Computed values

compound, theory, remark, "formation energy (against HF(g), BH3(g) and H2(g)) [eV]"
BF2 adsorbed on Pt(111), rev-vdW-DF2, this method missed its lab check, -3.86